DFT results

1. amorphous InGaZnO$_{4}$ quenched at 270 K/ps, In atom (with a share of the trapped electrons; neighbours O at 2.10, 2.19 and 2.23 Å; nearest metal Zn at 2.65 Å; 2.6 Å from the defect) at interstitial H (charge -1; as a hydroxyl; nearest metals Ga at 2.4 Å, In at 2.6 Å, In at 2.6 Å, Zn at 3.0 Å and Ga at 3.2 Å): r²SCAN (remark: not checked against measurements; a learned potential made the glass; it may ionize in a larger cell; metals trap two of the electrons, and in HSE06 such forms are almost never as stable as charge +1; includes a lasting rearrangement of the glass; without the cell's charged background, about 0.2 eV higher per unit of positive charge; with the core hole its sign may differ) initial-state ΔBE(In 1s) vs. the In mean in the defect-free film 0.14 eV, initial-state In 1s core-level binding energy shift relative to the same atom in the defect-free structure 0.24 eV